Simulation summary

Compound  Symmetry  Case  expt.  Theory  Remark  Result
ZrFe5  F-43m, no. 216  P = 5 GPa  -  r²SCAN+rVV10  -  net magnetic moment 1.94 μB/atom
TiRhPtAu  Pmmm, no. 47  -  -  HSE06  -  bulk modulus 234 GPa
MoAs2  P63/mmc, no. 194  -  MoAs2 (C2/m): band gap = 0 eV (a metal, no gap)  r2SCAN  -  computed band gap 0.00 eV
ordered Cd0.75Hg0.25Se  R3m, no. 160  -  -  r2SCAN  -  lowest optical phonon at the zone centre (negative if imaginary) 20.47 cm⁻¹
Li2GaBS4  I-4  on the lattice of Li2ScBS4  -  HSE12s+SOC  -  computed smallest direct gap 4.496 eV
ordered Cs0.5K0.5Ga0.5In0.5Cl3  R3, no. 146  -  -  PET-MAD-S 1.6 (machine-learned potential)  without LO-TO splitting  highest zone-center phonon frequency 254 cm-1
RaMgPH  P3m1, no. 156  -0.5% isotropic strain within the (0001) plane  -  PET-MAD-S 1.6+D3(BJ) (machine-learned potential)  -  energy relative to the unstrained cell 0.270 meV/atom; mean in-plane stress, positive in tension -0.387 GPa
ZnGa2STeSe2  P1, no. 1  -  -  r2SCAN  -  density 4.949 g/cm³; mean distance to the nearest neighbour 2.392 Å; lattice constant a 5.612 Å; lattice constant b 5.638 Å; lattice constant c 6.709 Å; mean distance from Se to its 3 nearest neighbours 2.445 Å
Ca3Sc2O6  I4/mmm, no. 139  -  -  rigid-ion Morse (force field)  -  lowest optical phonon at the zone centre (negative if imaginary) -126.6 cm⁻¹
As2SSe2  C2/m  -  -  HSE06+D3(BJ)  -  volume 21.8 Å³/atom
TaNb2Mo3Al2  C2, no. 5  -  -  r2SCAN  -  volume 16.2 Å³/atom
ordered CsSnBr2Cl0.5I0.5  Amm2, no. 38  -  -  PBEsol  -  bulk modulus 20 GPa
CdMg2SeTe2  C222, no. 21  -  -  HSE06  doubtful: the cell is unstable against strain in DFT  shear modulus (Hill average) 16.01 GPa; Young's modulus (Hill average) 43.12 GPa; Poisson's ratio (Hill average) 0.347; longitudinal speed of sound in a polycrystal 3.744 km/s; transverse speed of sound in a polycrystal 1.813 km/s; elastic Debye temperature 199.4 K
ordered AlP0.2As0.4Sb0.4  Imm2, no. 44  -  -  r2SCAN  -  volume 24.8 Å³/atom
Hf3ZrGe4Sb4  I4mm  at 4 GPa  -  MS1  -  volume 19.8 Å³/atom
GeSiC2  P-6m2  -  -  rev-vdW-DF2  without LO-TO splitting  highest zone-center phonon frequency 913 cm-1